Computed values

hydroxylated monoclinic ZrO2(-111) facet bearing 4.5 bridging OH groups per square nanometer, reaction MoO2Cl2 → MoO2Cl* + Cl*, 1.33 nm² supercell / r2SCAN+rVV10 (remark: this method missed its lab check on barriers; other bonds change too) / saddle-point energy relative to the isolated reactants -2.08 eV
atomic Mo adsorbed on Si-terminated hexagonal MoSi2(10-11) / rev-vdW-DF2 / sum of net atomic Bader charges over the adsorbate 0.27 e / work function change upon adsorption at one adsorbate per 1.07 nm² -0.30 eV / highest harmonic vibrational frequency of the adsorbate 221 cm⁻¹
Al(CH2CHCH2)(CH3)* dissociation into Al(CH2CHCH2)* and CH3* on the Al/Co-terminated CoAl(110) surface / rev-vdW-DF2 (remark: this method missed its lab check) / forward barrier Ea,fwd, referenced to the adsorbed reactant 0.85 eV
*C2H4 → *CH2CH + *H on theta-CuAl2(001) (Al-terminated) / harmonic transition-state theory on r2SCAN+rVV10//rev-vdW-DF2 (remark: the same calculation in rev-vdW-DF2 missed its lab check on barriers) / lg(k_fwd/s⁻¹) at 200 °C -2.1 / lg(k_fwd/s⁻¹) at 300 °C 0.5 / lg(k_fwd/s⁻¹) at 400 °C 2.4 / log10 of the reverse rate coefficient in s⁻¹ per surface site at 300 °C, for unit coverages of the reacting species 1.6 / reactive sticking coefficient at 300 °C (log10) -3.9
polar orthorhombic (Pca21) Hf0.5Zr0.5O2 with S on 3.12% of the anion sites, stress-free, one quasi-random Hf16Zr16O62S2 cell / DFT-HSE06 / orientationally averaged static dielectric constant, clamped cell 23.7 / low-frequency dielectric constant along [100], the long axis, at constant strain 21.0 / κ along b (static, fixed strain) 25.1 / low-frequency dielectric constant along [001], the polar axis, at constant strain 24.9
Si(001)-(2×1)-H surface with the in-plane lattice strained −1.5% from its unstrained value, reaction Si3H8(g) + H* → SiH3* + Si2H6(g) (exchange with a surface group; the molecule's Si atom gives one of its own H atoms to the leaving group, and takes the surface's) at a surface Si atom, 2.29 nm² surface cell / transition-state theory on RPBE//r2SCAN+rVV10 (remark: not checked against measurements; a higher saddle may lie on the way) / log10 of the rate in s⁻¹ per unoccupied site for gas-phase reactant at 1 Torr crossing the barrier at 400 °C -13.1 / log10 of the rate in s⁻¹ per unoccupied site for gas-phase reactant at 1 Torr crossing the barrier at 600 °C -9.7 / log10 of the rate in s⁻¹ per unoccupied site for gas-phase reactant at 1 Torr crossing the barrier at 800 °C -7.6 / log10 of the rate in s⁻¹ per unoccupied site for gas-phase reactant at 1 Torr crossing the barrier at 1000 °C -6.1
dissociation of SnCl3(NCO) into SnCl2(NCO) and Cl in the gas phase / r2SCAN-D4//ωB97X-D3(BJ) (remark: not checked against measurements) / bond dissociation energy at 0 K 3.48 eV
the gas-phase reaction AsH2(OMe) → AsH + MeOH / transition-state theory on r2SCAN-D4//PBE0-D3(BJ) (remark: not checked against measurements; the products need a change of spin) / decadic logarithm of k∞ in s⁻¹ at a temperature of 200 °C -8.8 / decadic logarithm of k∞ in s⁻¹ at a temperature of 300 °C -4.9 / decadic logarithm of k∞ in s⁻¹ at a temperature of 400 °C -2.1